Simulation summary

Q: What does r2SCAN+rVV10 give for the band of the O-H stretch of OH bonded to Hf and Ti (one mode per cell) at the reacting site after the step Hf-O-H* + TiCl4 → Hf-O-TiCl3* + HCl (earlier: HfCl4 binds at O-H and loses Cl as HCl, then H2O replaces the grafted group's Cl with OH, releasing HCl (three times)) on α-cristobalite SiO2(101) with 4.9 single silanols per nm² (1.6 nm² cell) (remark: not checked against measurements; the product may have lower forms)?
A: The IR intensity per cell from the dynamic dipole normal to the surface is 6.4 km/mol.